Simulation summary

cubic perovskite NbSrO₃ (space group No. 221) (wavelength: 1064, diameter: 100, height: 30) was studied in FDTD, where its absorption efficiency at 1064 nm equals 4.77, its wavelength of the disc's resonance equals 1100 nm and its disc's absorption efficiency at its resonance equals 5.75.